At the DFT (LDA) level, AlZr3S (Cmcm) shows an energy of formation of -1.0 eV/atom.

At the SG4 level, IrZnBr6 (P3) (remark: doubtful: it includes the strain energy of another functional's geometry) shows an energy relative to the R-3 order of -7.906 meV/atom.